Calculated properties

Q: What does HISS give for Ti4IrPt (P4/mmm) (remark: without LO-TO splitting)?
A: The highest optical phonon frequency at Γ is 390 cm^-1.

Task: estimate the r²SCAN+D3(BJ) result for monoclinic Fr2KIBr2 (C2/m) (remark: doubtful).
Answer: direction-averaged hole mass m_h (harmonic mean) 1.979 m₀

Task: estimate the r²SCAN result for YZn3Ru2 (Cmmm) (on the lattice of YZn3Co2).
Answer: softest optical mode frequency at q = 0 (negative if unstable) 62.06 cm^-1

Q: What does MACE-MPA-0 (machine-learned potential) give for hexagonal WPtMo2S8 (P-6m2) (remark: doubtful: it includes the strain energy of another functional's geometry)?
A: The E_form is -0.6 eV per atom.

Task: estimate the MACE-MPA-0+D3(BJ) (machine-learned potential) result for monoclinic CdHgZn2TeSe3 (Cm).
Answer: isotropic aggregate V_S 1.544 km s⁻¹ and elastic-constant Debye temperature T_D 172.1 K

Task: estimate the GGA-PBEsol result for tetragonal B7NSb6 (I-4m2).
Answer: density of states within about 0.4 eV of the Fermi energy 0.086 states/eV per atom

Q: What does r²SCAN+D3(BJ)-ATM give for monoclinic Ti3Zn6Si2Ge (C2/m)?
A: The computed bandgap energy is 0.0 eV.

Q: What does PET-OMat-S (machine-learned potential) give for Cd6S5Te (Cm) (remark: without LO-TO splitting)?
A: The highest optical phonon frequency at Γ is 278 cm^-1.

Task: estimate the r²SCAN result for rhombohedral Zn3MoO6 (R3) ((0001) plane strained biaxially by +2%).
Answer: ΔE vs. the undeformed cell 5.239 meV atom⁻¹

Q: What does r²SCAN give for tetragonal Mg2CuSi2 (P4/mbm)?
A: The average volume per atom is 16 Å³ per atom.

Task: estimate the GGA-PBEsol result for cubic CoCu4In (F-43m) (remark: not the ground state; without LO-TO splitting).
Answer: highest optical phonon frequency at Γ 375 cm^-1

Q: What does HSEsol+SOC give for rhombohedral ordered In0.625Al0.375As (R3m)?
A: The computed minimum direct band gap is 0.865 eV.

Task: estimate the GGA-PBEsol result for orthorhombic ordered Nb0.5Ta0.5 (Cmmm).
Answer: density of states within about 0.2 eV of the Fermi energy 1.404 states/eV per atom, average Fermi velocity 5.393 10⁵ m/s, Drude plasma energy ħω_p averaged over directions 8.831 eV and mean ρ_0 × λ over crystal directions 4.155 10⁻¹⁶ Ω m²

Task: estimate the r²SCAN result for tetragonal MgSc2Pd3 (P4/mmm) (pressurized to 5 GPa).
Answer: ΔV/V -4.010 %

Q: What does Stillinger-Weber (force field) give for Zn5Se4Te (I-4m2) (-1% biaxial strain in the (100) plane)?
A: The ΔE vs. the undeformed cell is 1.929 meV atom⁻¹ and the mean biaxial stress (tension positive) is -1.314 GPa.

Q: What does PBEsol+D3(BJ) give for SbSBr (C2/m) (at 2 GPa)?
A: The computed minimum direct band gap is 1.316 eV.
Experimentally, SbSBr (SbSI type, Pnma) at ambient pressure has a band gap of 2.22 eV.

Q: What does MN15-L give for tetragonal ordered ZnS0.25Se0.75 (I-42m)?
A: The computed bandgap energy is 2.3 eV.

Q: What does GGA-PBEsol give for rhombohedral Mo2CGe (R3m)?
A: The softest optical mode frequency at q = 0 (negative if unstable) is 136.6 cm^-1, the phonon contribution to the basal-plane electrical resistivity at 300 K is 36.50 micro-ohm cm, the ρ_c (phonon-limited, 300 K) is 57.53 micro-ohm cm, the electron-phonon coupling constant λ is 1.015 and the average distance an electron travels between collisions at 300 K is 2.503 nm.

Q: What does GGA-PBEsol give for Cs3AuIBr (Imm2)?
A: The maximum zone-centre phonon frequency ω_max of the modelled cell is 84.63 cm^-1 and the excess enthalpy over a mechanical mixture of Immm Cs3AuI2 and Immm Cs3AuBr2 is 3.764 meV atom⁻¹.

Q: What does r²SCAN give for AlB2-type zirconium boride (P6/mmm) ([0001]–[1-100] shear strain: +4.5%)?
A: The density of states within about 0.2 eV of the Fermi energy is 0.103 states/eV per atom, the Drude plasma energy ħω_p averaged over directions is 4.531 eV, the mean ρ_0 × λ over crystal directions is 22.85 10⁻¹⁶ Ω m², the ΔE vs. the undeformed cell is 16.62 meV atom⁻¹ and the τ is 11.53 GPa.

Q: What does GGA-PBEsol give for monoclinic Li2Ga2Se3S (C2)?
A: The direction-averaged hole mass m_h (harmonic mean) is 0.466 m₀, the G_H is 18.20 GPa, the isotropic Young's modulus in the Voigt–Reuss–Hill (VRH) scheme is 47.49 GPa, the maximum zone-centre phonon frequency ω_max of the modelled cell is 372.1 cm^-1, the excess enthalpy over a mechanical mixture of I-42d LiGaS2 and I-42d LiGaSe2 is 2.313 meV atom⁻¹ and the Poisson's ratio ν_H in the Hill approximation is 0.304.

Q: What does BEEF-vdW give for tetragonal Y3CoNi2 (P4/mmm)?
A: The E_form is -0.3 eV per atom.

Task: estimate the HSE06+BSE result for tetragonal Ba2CdWO6 (I4/m).
Answer: E_b (lowest direct exciton) 1.012 eV, energy of the lowest optically active exciton 4.216 eV and index of refraction at 589 nm (excitons included) 2.261

Task: estimate the BLYP+U result for tetragonal K2MgGeO4 (I-4).
Answer: computed minimum direct band gap 3.362 eV